DFT results

| Crystal | Symmetry | Case | Method | Result | observed |
|---|---|---|---|---|---|
| monoclinic CaAl2ThO6 | P21/m, no. 11 | - | G0W0 from r2SCAN | calculated difference between the direct and fundamental G0W0 band gaps without excitonic effects 0.09 eV | - |
| monoclinic WO2 | - | - | r2SCAN+U | ΔH_f -1.98 eV atom⁻¹ | formation enthalpy -2.006 eV/atom |
| KNa2BiO4 | C2/m | - | hybrid DFT (HSE06) | calculated E_g^dir 2.51 eV; calculated band gap with SOC 2.51 eV | - |
| Cs4Li3TaAs4 | I-42m | - | optB86b-vdW | atomic volume 29.0 Å3/atom | - |
| orthorhombic Hf2TiO3N2 | Cmc21, no. 36 | - | DFT (r2SCAN) | atomic volume 13.1 Å3/atom | - |
| trigonal ZnHfN2 | P3m1, no. 156 | - | DD-RSH-CAM with spin-orbit coupling | calculated electronic band gap 3.57 eV | - |
| tetragonal Li4Ag5CuCd4In10S24 | P-4, no. 81 | neutral Ag vacancy (V_Ag) | r2SCAN+rVV10 | net magnetic moment of the vacancy supercell relative to the pristine supercell 0.00 Bohr magnetons | - |
| monoclinic PbPoO3 | P21/c, no. 14 | - | DFT (r2SCAN) | calculated density 8.97 g/cm^3; energy above the lowest-energy combination of other phases 38 meV atom⁻¹; E_coh 3.82 eV atom⁻¹ | - |
| Fe6Ga | R-3m | - | DFT (r2SCAN) | calculated electronic band gap 0.00 eV | - |
| monoclinic Ta2TeO8 | P21/c, no. 14 | - | DFT (r2SCAN) | calculated electronic band gap 2.27 eV | - |
| AgAu2TaTe4 | P3m1 | - | hybrid DFT (HSE06) | calculated electronic band gap 0.00 eV | - |
| rhombohedral SiB3N4 | R-3m, no. 166 | - | the study of doping limits (r2SCAN+rVV10, against HSE06's band edges) | p-type pinning energy relative to the VBM 2.50 eV; depth of the n-type pinning level below the bottom of the conduction band 1.32 eV; higher of the two doping limits, each measured into the gap from its band edge 2.50 eV | - |
| tetragonal Lu3Co34Ga33 | P4/m, no. 83 | - | DFT (r2SCAN) | shear modulus μ 79 GPa; Young's modulus (Y) 205 GPa | - |
| tetragonal Bi2CoO4 | P-421c, no. 114 | - | r2SCAN+U | ΔH_f -1.30 eV atom⁻¹ | - |
| monoclinic Ca4NiGe3 | C2/m, no. 12 | - | DFT (r2SCAN) | B_0 47 GPa | - |
| rhombohedral TlBa2F7 | R-3, no. 148 | - | hybrid DFT (HSE06) | calculated E_g^dir 4.80 eV | - |